hydroxylated anatase TiO2(001), with 4.7 terminal OH per nm², Si atom (in C4H12NSi; bonded to 2 H and N, and to O of the surface) of the adsorbed product of the step O-H* + SiH2(NEt2)2 → O-SiH2(NEt2)* + HNEt2, coverage 0.78 per nm² by r2SCAN ΔSCF on r2SCAN+rVV10 geometries (remark: not checked against measurements; the real surface's full reconstruction is left out; the product may have lower forms) -> Si 2p3/2 core-level binding-energy shift relative to Si bonded to 2 H and 2 N in gaseous SiH2(NEt2)2 0.19 eV, initial-state part of the Si 2p3/2 shift (relative to Si bonded to 2 H and 2 N in gaseous SiH2(NEt2)2) 1.09 eV, final-state (screening) part of the Si 2p3/2 shift (relative to Si bonded to 2 H and 2 N in gaseous SiH2(NEt2)2) -0.90 eV
single Zn atom adsorbed on graphene, unreacted with the surface by r2SCAN+rVV10 (remark: this method missed its lab check) -> single-atom adsorption strength relative to the gas-phase atom (higher = more strongly bound) 0.15 eV
amorphous In-Ga-O with In:Ga = 1:2, O atom (bonded to 2 In and 2 Ga; 3.85 Å from the defect) at interstitial H (charge -1; as H on metal; nearest metals Ga at 1.7 Å, In at 1.9 Å, Ga at 3.1 Å, Ga at 3.2 Å and In at 3.2 Å) by r2SCAN meta-GGA (remark: not checked against measurements; a learned potential made the glass; usually not the lowest form at this charge; includes a lasting rearrangement of the glass; without the cell's charged background, about 0.2 eV higher per unit of positive charge; with the core hole its sign may differ) -> initial-state oxygen 1s core-electron binding energy minus its mean value in the film without defects -0.18 eV, initial-state ΔBE(O 1s) vs. the same atom without the defect -0.14 eV
the product complex of the gas-phase ligand exchange Nb(CH3)2F3 + Al(CH3)3 → Nb(CH3)3F2 + Al(CH3)2F, singlet by ωB97X-D3(BJ) -> ΔS with respect to the free reactants at 298 K and 1 bar -180.9 J/(mol K), r(F–Al) for the extra bond linking the two reactants 1.81 Å, Mayer bond order (MBO) of the additional F–Al bond linking the reactants 0.58, Hirshfeld charge of the first reactant fragment 0.00 e